Task: estimate the PBEsol result for a $\mathrm{Be_{Al}}$ center in B3 aluminum arsenide (charge state -1).
Answer: distance from Be to As (the 4 nearest As) 2.29 Å and stretching force constant between Be and As (the 4 nearest As) 3.7 eV/Å²

Task: estimate the HSE06 result for a $\mathrm{Be_{B}}$ center in cubic boron arsenide (charge state -1).
Answer: distance from Be to As (the 4 nearest As) 2.12 Å and stretching force constant between Be and As (the 4 nearest As) 8.8 eV/Å²